First-principles data

With PET-OMat-S (machine-learned potential), we obtain for trigonal HgZnS2 [#156] a bulk modulus of 58 GPa.
With DFT-LDA, we obtain for tetragonal Cr3GeP [#113] (remark: doubtful) a net magnetic moment of 0.18 μB/atom.